Zr2Ti2CrN5 in I4mm
functional: hybrid DFT (HSE06)
remark: not the ground state
mean density of states in a window of roughly ±0.2 eV centred on E_F: 0.295 states/eV per atom
spin polarisation in the vicinity of the Fermi level: -4.41 %
largest local magnetic moment (spin contribution): 2.786 Bohr magnetons

La2AuGe in P4/mmm, (110) surface, 7.7 Å film
functional: hybrid DFT (HSE06)
mean density of states in a window of roughly ±0.2 eV centred on E_F: 0.561 states/eV per atom